[rev-vdW-DF2] Ni(PF3)4 adsorbed on Ni-terminated δ-Ni2Si(100) (axes b < a < c) (remark: some starts fell apart, so it may be short-lived): adsorption zero-point energy difference, adsorbed minus free state = 0.01 eV, Bader charge on the adsorbate (net) = -0.12 e, adsorption-induced work function shift Δφ for a surface area of 1.57 nm² per adsorbate = -0.19 eV, maximum harmonic vibrational wavenumber of the adsorbate = 880 1/cm
[rev-vdW-DF2] CH3CH2I on Co(0001): adsorption zero-point energy difference, adsorbed minus free state = -0.01 eV, Bader charge on the adsorbate (net) = 0.07 e, adsorption-induced work function shift Δφ for a surface area of 0.85 nm² per adsorbate = -1.21 eV, maximum harmonic vibrational wavenumber of the adsorbate = 3045 1/cm
[rev-vdW-DF2] CO2 on Mo(111): adsorption zero-point energy difference, adsorbed minus free state = -0.01 eV, Bader charge on the adsorbate (net) = -1.17 e, adsorption-induced work function shift Δφ for a surface area of 1.2 nm² per adsorbate = 0.43 eV, maximum harmonic vibrational wavenumber of the adsorbate = 1271 1/cm
[rev-vdW-DF2] SiCl2 on Rh(211) (remark: some starts fell apart, so it may be short-lived): adsorption zero-point energy difference, adsorbed minus free state = 0.03 eV, Bader charge on the adsorbate (net) = 0.19 e, adsorption-induced work function shift Δφ for a surface area of 1.07 nm² per adsorbate = 0.14 eV, maximum harmonic vibrational wavenumber of the adsorbate = 359 1/cm
[rev-vdW-DF2] Ru(CH2CHCHCH2)(CO)3 adsorbed on Ru(0001): adsorption zero-point energy difference, adsorbed minus free state = -0.14 eV, Bader charge on the adsorbate (net) = -1.12 e, adsorption-induced work function shift Δφ for a surface area of 1.59 nm² per adsorbate = -0.22 eV, maximum harmonic vibrational wavenumber of the adsorbate = 3112 1/cm
[rev-vdW-DF2] adsorbed cyclic C(CH2)CHCHCHCH on the Al3Sc(111) surface exposing both Al and Sc: adsorption zero-point energy difference, adsorbed minus free state = 0.03 eV, Bader charge on the adsorbate (net) = -1.20 e, adsorption-induced work function shift Δφ for a surface area of 1.16 nm² per adsorbate = -0.30 eV, maximum harmonic vibrational wavenumber of the adsorbate = 3131 1/cm
[rev-vdW-DF2] CH3CH(CH3)OH on Ni(111): adsorption zero-point energy difference, adsorbed minus free state = 0.02 eV, Bader charge on the adsorbate (net) = 0.02 e, adsorption-induced work function shift Δφ for a surface area of 0.85 nm² per adsorbate = -1.07 eV, maximum harmonic vibrational wavenumber of the adsorbate = 3516 1/cm
[rev-vdW-DF2] SiFI3 adsorbed on Mo/Si-terminated tetragonal MoSi2(110): adsorption zero-point energy difference, adsorbed minus free state = 0 eV, Bader charge on the adsorbate (net) = -0.60 e, adsorption-induced work function shift Δφ for a surface area of 1.25 nm² per adsorbate = 0.46 eV, maximum harmonic vibrational wavenumber of the adsorbate = 769 1/cm